Crystal	Case	Functional	Remark	Enthalpy at 298 K relative to the separated reactants [kJ/mol]
intermediate in the gas-phase exchange of ligands between MoO2I2 and AlCl3 to give MoO2ClI and AlCl2I	singlet, both breaking and forming bonds present	PW6B95-D3(BJ)//ωB97X-D3(BJ)	not checked against measurements	-44.9
intermediate in the gas-phase exchange of ligands between ZrF4 and Al(C2H5)3 to give Zr(C2H5)F3 and Al(C2H5)2F	singlet, both breaking and forming bonds present	PBE0-D3(BJ)//ωB97X-D3(BJ)	not checked against measurements	-94.8
reactant-side complex on the gas-phase pathway from HfI4 + cyclo[NHSiH2NHSiH2] to Hf(NHSiH2NHSiH2I)I3	singlet; second reactant: a molecular model of a silazane ring of two Si; surface modeled: silicon nitride	ωB97M-V//ωB97X-D3(BJ)	not checked against measurements; a structure keeps a stray imaginary mode	-91.6
intermediate in the gas-phase exchange of ligands between Ni(CH2CHCH2)2 and SiH2Cl2 to give Ni(CH2CHCH2)Cl and SiH2ClCH2CHCH2	singlet, whose only reacting bonds are the old Ni-C and the new Ni-Cl and the new Si-C, off the path	PBE0-D3(BJ)//ωB97X-D3(BJ)	not checked against measurements	45.4
MoO2I2···SiCl3 pre-reaction complex for gas-phase abstraction leading to MoO2I + SiCl3I	total electron spin 1/2	r2SCAN-D4//ωB97X-D3(BJ)	not checked against measurements	-15.5
the reactant complex of the gas-phase abstraction TiF4 + SiCl3 → TiF3 + SiCl3F	doublet	r2SCAN-D4//ωB97X-D3(BJ)	not checked against measurements	-9.4
reactant complex (RC) of the protolysis TaCl5(g) + H2O2(g) → Ta(OOH)Cl4(g) + HCl(g)	multiplicity: singlet	r2SCAN-D4//ωB97X-D3(BJ)	not checked against measurements	-67.9
reactant complex for gas-phase oxidative addition of NH3 to CuI to give CuH(NH2)I	multiplicity: singlet	PBE0-D3(BJ)//ωB97X-D3(BJ)	not checked against measurements	-150.9
product complex of the gas-phase reaction Ru(C6H6)(chd) + Si(O)(OSiH3)3 → Ru(cyclo[CH2CHCHCHCHCH])(C6H6) + Si(OH)(OSiH3)3	doublet; second reactant: a molecular model of a non-bridging oxygen, which is an Si-O radical; surface modeled: silica; chd: 1,3-cyclohexadiene	ωB97M-V//ωB97X-D3(BJ)	not checked against measurements	-201.7
the reactant complex of the gas-phase ligand exchange Al(CH3CH(CH3)O)(CH3)2 + AlH3 → AlH(CH3CH(CH3)O)(CH3) + AlH2(CH3)	singlet	PBE0-D3(BJ)//ωB97X-D3(BJ)	not checked against measurements	-195.6
reactant complex of the gas-phase reaction Hf(MeCp)2(CH3)2 + Si(OH)2(OSiH3)2 → Hf(OSi(OH)(OSiH3)2)(MeCp)(CH3)2 + MeCpH	singlet; second reactant: a molecular model of a geminal silanol; surface modeled: silica; MeCpH: 1-methylcyclopentadiene	PW6B95-D3(BJ)//ωB97X-D3(BJ)	not checked against measurements	-35.8
pre-reaction complex of the gas-phase ligand exchange TaI5 + BH3 → TaHI4 + BH2I	multiplicity: singlet	ωB97M-V//ωB97X-D3(BJ)	not checked against measurements	-26.7
the reactant complex of the gas-phase oxidative addition Mo(CH2CHCH2)Cp(CO) + Si2H6 → Mo(CH2CHCH2)(SiH3)2Cp(CO)	singlet	r2SCAN-D4//ωB97X-D3(BJ)	not checked against measurements	-129.6
initial adduct of HfI4 with SiH3NHSiH3 in their gas-phase reaction to form Hf(N(SiH3)2)I3 and HI	singlet; second reactant: a molecular model of an imide bridge; surface modeled: silicon nitride	r2SCAN-D4//ωB97X-D3(BJ)	not checked against measurements	-37.1
prereaction complex for the Si(OCH3)2(CH2CH2CH3)(OB(OSiH3)2) + CH3OH channel of the gas-phase Si(OCH3)3(CH2CH2CH3) + B(OH)(OSiH3)2 reaction	singlet; second reactant: a molecular model of boron's hydroxyl; surface modeled: silica	PBE0-D3(BJ)//ωB97X-D3(BJ)	not checked against measurements	-35.6
reactant complex of the gas-phase reaction Al(CH3CH(CH3)O)(CH3)2 + SiCl(OSiH3)3 → Al(CH3)2Cl + Si(OSiH3)3(OCH(CH3)2)	singlet; second reactant: a molecular model of a chloride; surface modeled: silica	ωB97M-V//ωB97X-D3(BJ)	not checked against measurements	-106.4
reactant complex (RC) of the protolysis MoO2F2(g) + N2H4(g) → MoO2(NH2NH)F(g) + HF(g)	multiplicity: singlet	PBE0-D3(BJ)//ωB97X-D3(BJ)	not checked against measurements	-96.8
reactant complex of the gas-phase reaction Hf(N(CH3)2)3Cp + C6H5OH → Hf(OC6H5)(N(CH3)2)2Cp + HN(CH3)2	singlet; second reactant: a molecular model of a phenolic hydroxyl; surface modeled: an oxidised carbon mask, or a resist	r2SCAN-D4//ωB97X-D3(BJ)	not checked against measurements	-40.6
reactant complex of the gas-phase abstraction Hf(N(CH3)2)4 + H → Hf(CH3NCH2)(N(CH3)2)3 + H2	total electron spin 1/2	PBE0-D3(BJ)//ωB97X-D3(BJ)	not checked against measurements	-39.1
an intermediate of the gas-phase ligand exchange Ir(MeCp)(chd) + AlH3 → IrH(chd) + AlH2(MeCp)	singlet, with both the old and the new bonds; chd: 1,3-cyclohexadiene	ωB97M-V//ωB97X-D3(BJ)	not checked against measurements	-85.3
InCl3···SiCl3 pre-reaction complex for gas-phase abstraction leading to InCl2 + SiCl4	total electron spin 1/2	ωB97M-V//ωB97X-D3(BJ)	not checked against measurements	-35.7
an intermediate of the gas-phase ligand exchange IrF6 + SiCl4 → IrClF5 + SiCl3F	quartet, whose only reacting bonds are the old Ir-F and the new Si-F	ωB97M-V//ωB97X-D3(BJ)	not checked against measurements; strong spin-orbit coupling is left out	27.1
product complex of the gas-phase silylation Nb((CH3)3CN)(N(CH3)2)3 + Si2H6 → Nb((CH3)3CN)(N(CH3)2)2(SiH3) + SiH3N(CH3)2	multiplicity: singlet	PW6B95-D3(BJ)//ωB97X-D3(BJ)	not checked against measurements	-9.6
the product complex of the gas-phase ligand exchange VOCl3 + Al(CH3)3 → VO(CH3)Cl2 + Al(CH3)2Cl	singlet	PBE0-D3(BJ)//ωB97X-D3(BJ)	not checked against measurements	-113.6
the reactant complex of the gas-phase oxygen transfer Rh(acac)(CO) + N2O → RhO(acac)(CO) + N2	singlet; acac: acetylacetonate	PBE0-D3(BJ)//ωB97X-D3(BJ)	not checked against measurements	-101.0
TiI3···SiCl3I product complex formed by gas-phase abstraction from TiI4 by SiCl3	total electron spin 1/2	PBE0-D3(BJ)//ωB97X-D3(BJ)	not checked against measurements	-113.1
RhCl3···CH3 pre-reaction complex for gas-phase abstraction leading to RhCl2 + CH3Cl	total electron spin 1/2	ωB97M-V//ωB97X-D3(BJ)	not checked against measurements; a ground state's spin is unsure	-202.7
product-side complex on the gas-phase pathway from MoOF4 + Si(NH2)3 to MoF4 + Si(O)(NH2)3	doublet; second reactant: a molecular model of a K centre, which is a threefold Si with an unpaired electron; surface modeled: silicon nitride	PBE0-D3(BJ)//ωB97X-D3(BJ)	not checked against measurements	-324.0
HfCl4···SiCl3 pre-reaction complex for gas-phase abstraction leading to HfCl3 + SiCl4	total electron spin 1/2	ωB97M-V//ωB97X-D3(BJ)	not checked against measurements; strong spin-orbit coupling is left out	-18.1
intermediate of the gas-phase ligand exchange MoF6 + Al(N(CH3)2)3 → Mo(N(CH3)2)F5 + Al(N(CH3)2)2F	singlet, both breaking and forming bonds present	r2SCAN-D4//ωB97X-D3(BJ)	not checked against measurements	-150.7
the reactant complex of the gas-phase abstraction TiCpCl3 + SiH3 → TiCpCl2 + SiH3Cl	doublet	ωB97M-V//ωB97X-D3(BJ)	not checked against measurements	-5.7
intermediate in the oxidative addition reaction Ni(CO)3 + SiH4 → NiH(SiH3)(CO)3 in the gas phase	singlet, both breaking and forming bonds present	r2SCAN-D4//ωB97X-D3(BJ)	not checked against measurements	-45.7